formula; space group; system; method; remark; result
reaction Mo(cyclo[CCHCHCHCH])CpCl2* → MoCpCl2* + cyclo[CCHCHCHCH]* on Mo(110); -; -; harmonic transition-state theory on r2SCAN+rVV10//rev-vdW-DF2; "the same calculation in rev-vdW-DF2 missed its lab check on barriers; an adsorbate's ring lies on the surface, and has nearly left its metal"; "decadic logarithm of the forward rate coefficient in s⁻¹ at 200 °C 2.2; decadic logarithm of the forward rate coefficient in s⁻¹ at 300 °C 4.1; decadic logarithm of the forward rate coefficient in s⁻¹ at 400 °C 5.4"
HfO₂(1̄11) (monoclinic, fluorinated surface, 18.3 F/nm²); -; ligand transfer F* + SiFCl3 → Cl* + SiF2Cl2, which hands Cl to a top Hf atom (originally bonded to 5 F and 3 O), 1.31 nm^2 surface supercell; r2SCAN+rVV10; "the starting site has a lower form; the surface is metastable, as it has a lower form"; "Cl-Hf separation at the saddle point (bond formed in the reaction) 2.71 Å; Si-F separation at the saddle point (bond formed in the reaction) 1.78 Å; silicon-chlorine distance in the transition-state geometry, for the bond that breaks 2.31 Å; fluorine-hafnium distance in the transition-state geometry, for the bond that breaks 2.12 Å; lower bound on the imaginary frequency of the first-order saddle point 56 cm^-1"
α-cristobalite SiO2(101) with 2.4 OSiMe3 and 2.4 OH per nm²; -; "N atom (in a molecule with no bond to the surface; bonded to 3 C; one of 2 alike) of intact adsorbed 1,3-dimethylimidazol-2-ylidene, coverage 0.61 per nm²"; HSE06 ΔSCF on r2SCAN+rVV10 geometries; "its lab check passed, but had no case like this; one of several forms of this termination"; binding energy E_b of the nitrogen 1s level with respect to the vacuum level of the surface without adsorbates (calibrated to one measured line) 405.95 eV
hafnium diboride; P6/mmm, No. 191; vacancy-assisted Ta migration, on the Hf sublattice, in a pair with one Hf vacancy; DFT-r2SCAN; -; "tantalum Bader net charge in the minimum-energy state 1.51 e; local magnetic moment on Ta in the most stable configuration 0 μB; defect-induced volume change upon relaxation, lowest-energy state -6.2 Å³; minimum Ta-B distance in the ground state 2.46 Å; minimum Ta-Hf distance in the ground state 3.09 Å"